Calculated properties

[GGA-PBE] Rb4Pd3Ni3S8 [C2, no. 5], under biaxial strain of +1% in the (001) plane (remark: doubtful): electron band mass = 1.08 mₑ
[MS2] Pb2SeTe [Pm, no. 6], under biaxial strain of +3% in the (010) plane: electron band mass = 0.23 mₑ
[r²SCAN] Ga3PAs2 [P3m1, no. 156], at the lattice parameters of Al3PAs2: electron band mass = 0.07 mₑ
[GGA-PBE] SnGe2STe2 [Cm, no. 8], -1% uniaxial deformation along [010]: electron band mass = 0.22 mₑ
[GGA-PBEsol] orthorhombic ZnSiN2 [Pna21]: electron band mass = 0.33 mₑ
[GGA-PBEsol] Al5P4As [I-4, no. 82] (remark: doubtful): electron band mass = 0.32 mₑ
[GGA-PBEsol] Sc5InAlN7 [Cm, no. 8], under biaxial strain of -1.6% in the (001) plane: electron band mass = 0.42 mₑ
[r²SCAN+rVV10] hexagonal LiZnSb, at a pressure of 1.5 GPa (remark: doubtful): electron band mass = 0.32 mₑ
[PBEsol+U] Pb2HfTiO6 [Imm2, no. 44] (remark: doubtful): electron band mass = 0.92 mₑ
[GGA-PBE] Na2TaNbO6 [P4/mmm]: electron band mass = 0.40 mₑ
[r²SCAN+rVV10] Mo4S3Te5 [Cm, no. 8], -3.6% [010] uniaxial strain, lateral dimensions fixed: electron band mass = 0.56 mₑ
[GGA-PBEsol] Al4SeS3 [P3m1]: electron band mass = 0.51 mₑ